First-principles data

Calculations on Zr5Ge3C(10-10) (P6_3/mcm) with r²SCAN yield a WF of 4.34 eV. Calculations on Cu16In7Al8AsSe16S16 (P1) with r2SCANh yield an enthalpy of formation of -0.74 eV atom⁻¹. With r2SCAN+rVV10, we obtain for BaIrAl3 (Imma) a theoretical energy band gap of 0.00 eV. Calculations on Ag2CdZn3Ga2S8 (P1) with r²SCAN yield a volume per atom of 21.2 Å³/atom.